crystal	system	method	remark	stable charge with the Fermi level at the VBM of β-Ga2O3 [e]	stable charge with the Fermi level at the CBM of β-Ga2O3 [e]
V_O near the a-Al2O3/β-Ga2O3(-201) interface	d = 3.4 Å from interface 2 into a-Al2O3, local coordination 3 × Al	TASK	one site in one model; shallow levels aren't counted; a nearby site is lower; a lower state of another sort isn't counted; a lower structure may be missing	2	0.00